Computed values

| Formula | Space group | Case | Functional | Remark | Result |
|---|---|---|---|---|---|
| AuGeAs2 | C2/m | +1.5% biaxial strain in the (010) plane, other dimensions held | PET-OMat-S (machine-learned potential) | without LO-TO splitting | highest phonon wavenumber at q = 0 (without LO–TO splitting) 234 cm-1 |
| Ga2NAs | P3m1 | +0.5% biaxial strain in the (0001) plane | DFT-LDA | - | atomic volume 16.3 Å³/atom |